Calculated properties

HLE16 predicts that Bi1 Cs1 Sr1 in P4/nmm (at 2 gigapascals) has a mean electron mass of 0.26 m_e.

LDA (VWN) predicts that Li1 O3 Ta1 in Pm-3m (remark: doubtful) has a mean electron mass of 0.39 m_e.

r2SCAN+D3(BJ) predicts that O1 Sn1 in Pmn2_1 (biaxially strained by -1% in the (100) plane) has a mean electron mass of 0.34 m_e.

GGA-PBEsol predicts that Cu2TiSe2Te in Imm2 (remark: doubtful: the gap is so narrow that the bands may be inverted) has a mean electron mass of 2.04 m_e.

r²SCAN gives Ba2 O7 Pb1 Zr2 in I4/mmm (at 10 gigapascals) a mean electron mass of 0.56 m_e.

DFT-LDA predicts that Cs1 H1 in Pm-3m has a mean electron mass of 0.35 m_e.

TASK gives Cl4 Sb4 Se3 Te1 in P3m1 a mean electron mass of 0.32 m_e.

r2SCAN+D3(BJ) predicts that C10H5ClS3 in P-1 (remark: doubtful) has a mean electron mass of 3.00 m_e.